{"compound": "Al(CH3) adsorbed on the Al/Rh-terminated (110) surface of RhAl precovered with Al at 15.8 nm⁻²", "system": "A = 1.01 nm²", "method": "r2SCAN+rVV10//rev-vdW-DF2", "remark": "the same calculation in rev-vdW-DF2 missed its lab check on clean surfaces; the surface itself rearranges", "formation energy (against Al(s), CH4(g) and H2(g)) [eV]": 0.53, "change in adsorption energy from the clean surface (positive if weaker) [eV]": 1.54}
{"compound": "clean Si0.5Ge0.5(100) with the p(2×2) buckled-dimer reconstruction", "system": "one impact of a neutral 15 eV Ar atom, normal incidence, impact parameters 0.80 Å to top-layer Ge and 1.81 Å to Ge at depth 1.5 Å, slab at 0 K, depth measured from the topmost host atom, positive inward", "method": "r2SCAN molecular dynamics", "remark": "one trajectory, not a mean", "gain in potential energy (at 51.5 fs) [eV]": 2.09, "gain in potential energy (at 64.9 fs) [eV]": 1.39, "gain in potential energy (at 91.4 fs) [eV]": 4.79, "gain in potential energy (at 123.9 fs) [eV]": 8.09, "gain in potential energy (at 174.9 fs) [eV]": 8.01, "gain in potential energy (at 204.9 fs) [eV]": 8.19}